First-principles data

monoclinic Sc8MgC5 (space group #12) by DFT-r2SCAN => mean interband ε2 from 800 to 2500 nm 16
rhombohedral Sc8CP3S3 (space group #166) by DFT-r2SCAN => mean interband ε2 from 800 to 2500 nm 10
orthorhombic Rh6Zn5In (space group #71) by DFT-r2SCAN => mean interband ε2 from 800 to 2500 nm 14
rhombohedral Ag6Al (space group #148) by DFT-r2SCAN => mean interband ε2 from 800 to 2500 nm 25
tetragonal Rh2IrGa3 (space group #123) by DFT-r2SCAN => mean interband ε2 from 800 to 2500 nm 20
YHf2Ga4 (space group I4/mmm) by DFT-r2SCAN => mean interband ε2 from 800 to 2500 nm 31
Ba2SnGe (space group P21/m) by DFT-r2SCAN => mean interband ε2 from 800 to 2500 nm 9.6
Y4GaPS2 (space group P2/m) by DFT-r2SCAN => mean interband ε2 from 800 to 2500 nm 20
tetragonal La2MgPt4Sb3 (space group #115) by DFT-r2SCAN => mean interband ε2 from 800 to 2500 nm 27
monoclinic Ac4RhIr2 (space group #12) by DFT-r2SCAN => mean interband ε2 from 800 to 2500 nm 19
monoclinic Ca2PdAs2 (space group #12) by DFT-r2SCAN => mean interband ε2 from 800 to 2500 nm 6.0
Sc2MgRh5B2 (space group P4/mbm) by DFT-r2SCAN => mean interband ε2 from 800 to 2500 nm 26
orthorhombic NbNiPt2 (space group #59) by DFT-r2SCAN => mean interband ε2 from 800 to 2500 nm 34
Pt2SnBi3 (space group Pm) by r²SCAN+rVV10 => mean interband ε2 from 800 to 2500 nm 34
Ca3Al4Si2 (space group C2/m) by DFT-r2SCAN => mean interband ε2 from 800 to 2500 nm 12
orthorhombic CaRu2C2 (space group #70) by DFT-r2SCAN => mean interband ε2 from 800 to 2500 nm 20
tetragonal Co2NbIn (space group #123) by DFT-r2SCAN => mean interband ε2 from 800 to 2500 nm 24
monoclinic Ca3Hf2ZrP6 (space group #12) by DFT-r2SCAN => mean interband ε2 from 800 to 2500 nm 8.3
orthorhombic Mg2Au5Al (space group #55) by DFT-r2SCAN => mean interband ε2 from 800 to 2500 nm 44
orthorhombic LaIr2Si (space group #63) by DFT-r2SCAN => mean interband ε2 from 800 to 2500 nm 26
monoclinic KAgSbSe3 (space group #11) by r²SCAN+rVV10 => mean interband ε2 from 800 to 2500 nm 7.4
orthorhombic LaMn2C2 (space group #70) by DFT-r2SCAN => mean interband ε2 from 800 to 2500 nm 30
HoOsB2 (space group Pnma) by DFT-r2SCAN => mean interband ε2 from 800 to 2500 nm 24
Hf4RuZn3 (space group P4/mmm) by DFT-r2SCAN => mean interband ε2 from 800 to 2500 nm 30